Calculated properties

r2SCAN+rVV10 gives a Zn atom (in Cl3HfOZn; bonded to O, and to O of the surface) of the adsorbed product of the step Zn-O-H* + HfCl4 → Zn-O-HfCl3* + HCl (earlier: ZnMe2 binds at O-H and loses Me as CH4, then H2O replaces the grafted group's Me with OH, releasing CH4) on silanol-terminated SiO2 (α-cristobalite, (101) face) with 4.9 single ≡Si–OH sites per nm² (adsorbate coverage of 0.61 per nm²) (remark: the product may have lower forms) a r(Zn-O) of 1.82 Å, a Zn–O bond length to the surface of 1.80 Å and a vertical offset Δz from the highest non-H atom of the pre-adsorption surface of 0.4 Å.